[MACE-MPA-0+D3(BJ) (machine-learned potential)] SrBi2O4 (C2/m), As substituting for O (site 3 of 4), 1 in 16: substitution energy E_sub = 4.60 eV
[HSE06 hybrid DFT] Cd₂InVAs₄ (I4̄), tungsten substitutional on vanadium (W_V), 1 out of 4: substitution energy E_sub = 1.49 eV
[DFT (PBEsol)] La₈Bi₃Te₄Se (R3̄m), molybdenum substitutional on bismuth (Mo_Bi), 1 out of 6: substitution energy E_sub = 3.99 eV
[r2SCAN meta-GGA] Zn₃Mo₂O₉ (P2₁/m), silver substitutional on molybdenum (Ag_Mo) (site 2 of 2), 1 out of 4: substitution energy E_sub = 13.93 eV
[SOGGA] Nb₃WSi₂C₆ (P3m1), hafnium substitutional on niobium (Hf_Nb) (site 1 of 3), 1 out of 9 (remark: doubtful: it includes the strain energy of another functional's geometry): substitution energy E_sub = -0.59 eV
[DFT (PBEsol)] Mg₃V₂O₈ (magnesium orthovanadate) (Cmce), chromium substitutional on magnesium (Cr_Mg) (site 1 of 2), 1 out of 6: substitution energy E_sub = 2.75 eV
[DFT (PBEsol)] B11 TiAg (P4/nmm), copper substitutional on silver (Cu_Ag), 1 out of 16: substitution energy E_sub = 0.22 eV
[BEEF-vdW] Ag₆Al (C2/m), platinum substitutional on silver (Pt_Ag) (next to 11 Ag and 1 Al), 1 out of 24 (remark: doubtful: it includes the strain energy of another functional's geometry): substitution energy E_sub = -0.40 eV
[HSE06 hybrid DFT] Mg₃VRh₄ (R3̄m), iron substitutional on rhodium (Fe_Rh) (next to 7 Mg, 6 Rh and 1 V), 1 out of 16: substitution energy E_sub = 3.44 eV
[DFT (PBEsol)] Ag2PbSnCl6 (R3), I substituting for Cl (site 1 of 2), 1 in 24: substitution energy E_sub = 0.55 eV
[PET-OMat-S (machine-learned potential)] chalcopyrite In₀.₅Ga₀.₅Sb, zinc substitutional on indium (Zn_In), 1 out of 8: substitution energy E_sub = 0.16 eV
[rVV10] BeSe (P-3m1), As substituting for Se, 1 in 18: substitution energy E_sub = 2.36 eV
[MACE-MPA-0+D3(BJ) (machine-learned potential)] Hf5S6Se2Te2 (Cm), Lu substituting for Hf (next to 4 S, 1 Se and 1 Te), 1 in 10: substitution energy E_sub = -0.45 eV
[PET-OMat-S (machine-learned potential)] alpha-Sn (Fd-3m), Lu substituting for Sn, 1 in 32: substitution energy E_sub = 0.62 eV
[SevenNet-0 (machine-learned potential)] D019 MoCo3 (P63/mmc), Ir substituting for Mo, 1 in 6: substitution energy E_sub = 0.75 eV
[PET-MAD-S 1.6 (machine-learned potential)] Zr₂ZnN (R3̄m), tin substitutional on zirconium (Sn_Zr), 1 out of 14: substitution energy E_sub = 1.62 eV
[DFT-LDA] GaB₂P₃ (P3m1), magnesium substitutional on gallium (Mg_Ga) (site 1 of 2), 1 out of 8 (remark: doubtful: it includes the strain energy of another functional's geometry): substitution energy E_sub = -0.37 eV
[HSE06 hybrid DFT] sinoite (disilicon dinitride oxide), palladium substitutional on silicon (Pd_Si), 1 out of 24: substitution energy E_sub = 9.65 eV
[r2SCAN meta-GGA] Ti₂Bi (I4/mmm), tin substitutional on bismuth (Sn_Bi), 1 out of 10: substitution energy E_sub = -0.29 eV
[PBEsol+D3(BJ)] LiCa₃SbO₆ (R3̄c), zinc substitutional on calcium (Zn_Ca), 1 out of 12 (remark: doubtful: it includes the strain energy of another functional's geometry): substitution energy E_sub = 4.66 eV
[r2SCAN+SOC] orthorhombic tungsten diphosphide, lead substitutional on tungsten (Pb_W), 1 out of 12 (remark: doubtful: it includes the strain energy of another functional's geometry): substitution energy E_sub = 5.51 eV
[r2SCAN meta-GGA] MoN (molybdenum mononitride) (P31c), arsenic substitutional on molybdenum (As_Mo) (site 1 of 2), 1 out of 24: substitution energy E_sub = 4.69 eV
[r2SCAN+SOC] Y3Sc2InN6 (Cm), Pb substituting for Y (site 2 of 3), 1 in 6: substitution energy E_sub = 6.48 eV
[DFT (PBEsol)] SrTa₃O₆ (R3m), barium substitutional on strontium (Ba_Sr), 1 out of 5: substitution energy E_sub = 0.08 eV
[TM] Ti₃Sn (Pm3̄m), calcium substitutional on tin (Ca_Sn), 1 out of 8 (remark: doubtful: it includes the strain energy of another functional's geometry): substitution energy E_sub = 3.91 eV
[PET-OMAD-S (machine-learned potential)] CaYAu₂Ga₄ (Amm2), titanium substitutional on calcium (Ti_Ca), 1 out of 4: substitution energy E_sub = 1.34 eV
[HSE06+D3(BJ)] In2Te5 (P1), Si substituting for In (site 2 of 2), 1 in 8: substitution energy E_sub = 1.81 eV
[HSE06 hybrid DFT] Sr2Bi2O5 (Pnma), Cd substituting for Bi (site 2 of 2), 1 in 8: substitution energy E_sub = 2.62 eV
[optPBE-vdW] RhSbS₃, tin substitutional on rhodium (Sn_Rh) in a sheet, 1 out of 8 (remark: doubtful: it includes the strain energy of another functional's geometry): substitution energy E_sub = 0.36 eV
[HSE06 hybrid DFT] La₂PdCu₃Al₄ (C222), iron substitutional on copper (Fe_Cu) (4-fold site), 1 out of 9 (remark: doubtful: it includes the strain energy of another functional's geometry): substitution energy E_sub = 0.98 eV
[r2SCAN meta-GGA] TiNbCo₈Cu₂ (Cm), zinc substitutional on copper (Zn_Cu) (next to 12 Co, 3 Cu and 1 Nb), 1 out of 6 (remark: doubtful): substitution energy E_sub = -0.49 eV
[r2SCAN+rVV10] MoVSe₄ (Pmma), chlorine substitutional on selenium (Cl_Se) (next to 1 Mo and 2 V), 1 out of 16: substitution energy E_sub = -0.91 eV